crystal, case, method, remark, net growth per cycle of rhodium at a deposition temperature of 100 °C [atoms/nm²]
(EtCp)Rh(COD)/H2 thermal ALD process for Rh on Rh(211), "doses: 10 Pa for 2 s then 100 Pa for 10 s, with 5 s purges, cod: 1,5-cyclooctadiene", a mean-field microkinetic model on rev-vdW-DF2 (worse than guessing on published processes), "this model missed its lab check; every site acts as a step edge in the model; the precursor already loosens a ligand as it lands; the model has no sink for the precursor's carbon, so any that stays limits growth; no growth of Rh; that may be false, as this functional puts deposition too far uphill", 0.0087